AM05 run on CoPt2Pd2 (I4/mmm), (110) surface, 3.8 Å film finished: work function φ = 5.17 eV
r2SCAN run on Nb3Mo5CN7 (Pm), neutral Mo vacancy (site 1 of 5), 32-atom cell finished: electronic density of states near the Fermi level (within about 0.4 eV) = 0.378 states/eV per atom
r2SCAN run on GaPt2Sc2 (Immm), (100)-oriented surface, 6.3 Å thick layer finished: work function φ = 4.06 eV
PBEsol run on InAl3PAs3 (P3m1), neutral As vacancy (site 2 of 3), 32-atom cell, from the pure elements finished: E_f = 3.73 eV
B3LYP run on VScYAsO8 (I-4m2) finished: computed electronic band gap = 5.33 eV
HISS run on MnGe (manganese monogermanide) (P6/mmm), (10-10)-oriented surface, 11.6 Å thick layer (remark: doubtful: it includes the strain energy of another functional's geometry) finished: surface formation energy = 0.52 J/m²
PET-OMat-S (machine-learned potential) run on AlNi4 (I4/m) finished: lowest optical phonon frequency at Γ (imaginary shown as negative) = 186.9 1/cm
PBEsol run on BeCsCl3 (C2/m), (110)-oriented surface, 7.0 Å thick layer finished: electron affinity χ = 1.15 eV
vdW-DF-C09 run on CuMgBa (P4/nmm), (101)-oriented surface, 7.8 Å thick layer (remark: doubtful: it includes the strain energy of another functional's geometry) finished: surface formation energy = 0.89 J/m²
r2SCAN run on NbCo2Pt (P4/mmm), neutral Nb-on-Pt antisite, 32-atom cell, from the pure elements finished: E_f = 1.88 eV
HSE06 run on Na2Li2RuO4 (C2/m), Pb substituting for Li, 1 in 6 (remark: not the ground state; doubtful) finished: computed max. energy gap near EF = 0.682 eV
rev-vdW-DF2 run on Mg3Pd4Al2 (P-3m1), (10-11) surface, 10.3 Å film finished: electronic density of states near the Fermi level (within about 0.2 eV) = 0.394 states/eV per atom
PBEsol run on NdIrSi3 (I4mm), (100) surface, 6.3 Å film finished: net magnetization = 0.67 μ_B/atom
vdW-DF3-opt1 run on AlNi5Se2 (I4/mmm), nanosheet, 3 monolayers finished: electronic density of states near the Fermi level (within about 0.2 eV) = 0.488 states/eV per atom
PBEsol run on AlCuNi2 (R-3m) (remark: doubtful: the average over energy may be far from the value at the Fermi level itself, and can even change the other way) finished: spin polarisation near the Fermi level = -16.91 %
HSEsol run on CuMgCa (Pbcm), (100)-oriented surface, 17.1 Å thick layer (remark: doubtful: it includes the strain energy of another functional's geometry) finished: surface formation energy = 0.69 J/m²
PBEsol run on Pt5NiGeSi2 (I-4m2) finished: formation energy per atom = -0.58 eV/atom
r2SCAN run on TlRbI2 (R-3m), (10-10)-oriented surface, 8.7 Å thick layer finished: electron affinity χ = 2.48 eV
PBEsol run on Rh2PdSn (I4/mmm) finished: formation energy per atom = -0.30 eV/atom
r²SCAN+SOC run on AuCo2Si4 (R-3m), Li substituting for Au (LiAu), substituted fraction x = 1/4 finished: ΔE_sub = 0.13 eV
PBEsol run on Cu4Te2S (P21/m), neutral Cu-site vacancy (VCu) (site 2 of 3), 28-atom simulation cell, with respect to the elemental phases finished: E_f = 0.49 eV
WC run on InCuCl4 (I-4), neutral Cu-site vacancy (VCu), 30-atom simulation cell, with respect to the elemental phases finished: E_f = 0.48 eV
r2SCAN run on AlNi2O4 (I41/amd), Co substituting for Al (CoAl), substituted fraction x = 1/4 finished: a-axis length = 5.752 Å, unit-cell parameter c = 8.039 Å, mean distance between the dopant and its 4 nearest neighbours = 1.919 Å, volumetric strain based on volume per atom = 0.425 %
DD-RSH-CAM run on ZnTa2O6 (zinc tantalate) (P42/mnm) finished: computed max. energy gap near EF = 5.523 eV, computed energy gap between occupied and unoccupied states = 5.523 eV; vs lab value: ZnTa2O6 (Pbcn): band gap = 4.36 eV